DFT results

formula & space group & case & method & remark & energy of formation [eV/atom] \\
\hline
Ti6AlSn & P-3m1 & 2/2 superlattice & r²SCAN+SOC & doubtful: it includes the strain energy of another functional's geometry & -0.32 \\
CaNiPdGeSi & Pma2 & 2/2 superlattice & r²SCAN & - & -0.66 \\
Sc2Co3Ir3B4 & P6/mmm & 2/2 superlattice & PET-OMat-S (machine-learned potential) & - & -0.53 \\
LaScPd2In2 & P-3m1 & - & r²SCAN & - & -0.80 \\
MgCdY6Al4 & P4/mmm & 2 + 2 superlattice & r²SCAN+SOC & - & -0.41 \\
TaNb3Ni4 & I4mm & - & HSE06 & - & -0.17 \\
SnAsSe3 & - & two-dimensional (2D) nanosheet & HSE06+D3(BJ) & doubtful: it includes the strain energy of another functional's geometry & -0.13 \\
TaNbSe2S2 & Cm & 1/1 superlattice & rVV10 & - & -0.94 \\